First-principles data

When Cu4ScInAl2S4Se4 in C2, #5 ((100) in-plane biaxial strain of -1%) is calculated with CHGNet 0.3.0 (machine-learned potential), the volume is 22 Å^3/atom.
When W3Mo4 in Fmm2, #42 is calculated with MACE-MPA-0 (machine-learned potential), the volume is 16 Å^3/atom.
When PbSnZn2Te4 in P3m1, #156 is calculated with DFT-HSE06, the volume is 36 Å^3/atom.
We ran DFT-HSE06 on InAl2As2Sb in Cm, #8 and found that its volume is 27 Å^3/atom.